* reactant complex of the gas-phase ligand exchange Ir(Me-amd)(CO)2 + AlCl3 → IrCl(CO)2 + Al(Me-amd)Cl2, singlet; Me-amd: N,N'-dimethylacetamidinate: PBE0-D3(BJ)//ωB97X-D3(BJ) (remark: not checked against measurements) relative enthalpy at 298 K (vs. separated reactants) -156.0 kJ/mol
* reactant complex of the gas-phase ligand exchange Ni(acac)2 + Al(CH3)2Cl → Ni(acac)Cl + Al(acac)(CH3)2, triplet; acac: acetylacetonate: r²SCAN-D4//ωB97X-D3(BJ) (remark: not checked against measurements; a ground state's spin is unsure) relative enthalpy at 298 K (vs. separated reactants) -132.0 kJ/mol
* pre-reaction complex of the gas-phase protolysis Ti(NH2)Br3 + NH3 → Ti(NH2)2Br2 + HBr, singlet: PW6B95-D3(BJ)//ωB97X-D3(BJ) (remark: not checked against measurements) relative enthalpy at 298 K (vs. separated reactants) -64.8 kJ/mol
* pre-reaction complex of the gas-phase protolysis Al(C2H5)3 + CH3CH2OH → Al(CH3CH2O)(C2H5)2 + C2H6, singlet: ωB97M-V//ωB97X-D3(BJ) (remark: not checked against measurements) relative enthalpy at 298 K (vs. separated reactants) -87.6 kJ/mol
* pre-reaction complex of the gas-phase protolysis RhF6 + CH3CH(CH3)OH → Rh(CH3CH(CH3)O)F5 + HF, quartet: ωB97M-V//ωB97X-D3(BJ) (remark: not checked against measurements) relative enthalpy at 298 K (vs. separated reactants) -163.8 kJ/mol
* reactant complex of the gas-phase reaction Hf(CH3O)(MeCp)2(CH3) + Si(O)(OSiH3)2 → Hf(OSi(OCH3)(OSiH3)2)(MeCp)2(CH3), singlet; second reactant: a molecular model of a silanone, which is an Si=O; surface modeled: silica: PW6B95-D3(BJ)//ωB97X-D3(BJ) (remark: not checked against measurements) relative enthalpy at 298 K (vs. separated reactants) -198.9 kJ/mol
* the product complex of the gas-phase ligand exchange SiHF3 + AlH3 → SiH2F2 + AlH2F, singlet: PW6B95-D3(BJ)//ωB97X-D3(BJ) (remark: not checked against measurements) relative enthalpy at 298 K (vs. separated reactants) -82.8 kJ/mol
* gas-phase Zn(C2H5)2 + NH2 abstraction product complex before separation into Zn(C2H4)(C2H5) and NH3, doublet: PW6B95-D3(BJ)//ωB97X-D3(BJ) (remark: not checked against measurements) relative enthalpy at 298 K (vs. separated reactants) -103.7 kJ/mol
* intermediate species in the vapor-phase reaction between IrCl3 and SiH2Cl2 that yields Ir(SiHCl2)Cl2 and HCl, triplet, whose only reacting bonds are the old Ir-Cl and the new Ir-Si: ωB97M-V//ωB97X-D3(BJ) (remark: not checked against measurements; strong spin-orbit coupling is left out) relative enthalpy at 298 K (vs. separated reactants) -91.9 kJ/mol
* gas-phase PtHF5···AlH3 adduct formed prior to ligand exchange to PtH2F4 and AlH2F, triplet: ωB97M-V//ωB97X-D3(BJ) (remark: not checked against measurements; a species has a lower, rearranged form; strong spin-orbit coupling is left out) relative enthalpy at 298 K (vs. separated reactants) -413.6 kJ/mol
* reactant complex of the gas-phase ligand exchange W((CH3)3CN)2(N(CH3)2)2 + AlH3 → WH((CH3)3CN)2(N(CH3)2) + AlH2(N(CH3)2), singlet: ωB97M-V//ωB97X-D3(BJ) (remark: not checked against measurements) relative enthalpy at 298 K (vs. separated reactants) -142.1 kJ/mol
* pre-reaction complex of the gas-phase protolysis Hf(NH2)2F2 + NH3 → Hf(NH2)3F + HF, singlet: ωB97M-V//ωB97X-D3(BJ) (remark: not checked against measurements) relative enthalpy at 298 K (vs. separated reactants) -79.4 kJ/mol
* post-reactive complex in the gas-phase reaction of CuCl with HBr to give CuBr and HCl, singlet: PBE0-D3(BJ)//ωB97X-D3(BJ) (remark: not checked against measurements) relative enthalpy at 298 K (vs. separated reactants) -102.6 kJ/mol
* product complex for the gas-phase ligand-exchange reaction SiF2(CH3)2 + Al(CH3)3 → SiF(CH3)3 + Al(CH3)2F, singlet: r²SCAN-D4//ωB97X-D3(BJ) (remark: not checked against measurements) relative enthalpy at 298 K (vs. separated reactants) -111.2 kJ/mol
* reactant complex of the gas-phase ligand exchange MoH2Cp2 + Al(N(CH3)2)3 → MoH(N(CH3)2)Cp2 + AlH(N(CH3)2)2, singlet: PBE0-D3(BJ)//ωB97X-D3(BJ) (remark: not checked against measurements) relative enthalpy at 298 K (vs. separated reactants) -60.8 kJ/mol
* pre-reaction complex of the gas-phase protolysis YCl3 + HCOOH → Y(HCOO)Cl2 + HCl, singlet: PBE0-D3(BJ)//ωB97X-D3(BJ) (remark: not checked against measurements) relative enthalpy at 298 K (vs. separated reactants) -150.5 kJ/mol